First-principles data

tetragonal Al32Si16Te15S (space group P-4, no. 81) by HSEsol → volume per atom 25.6 Å3/atom